Task: estimate the PBE+D3(BJ) result for the (10-10) surface of InBi (P63/mmc) (14.4 Å film).
Answer: density of states within about 0.2 eV of the Fermi level 0.551 states/eV per atom

Task: estimate the DFT-PBEsol result for a (001) slab of rock salt CdO (thickness t = 9.4 Å).
Answer: density of states within about 0.2 eV of the Fermi level 0.064 states/eV per atom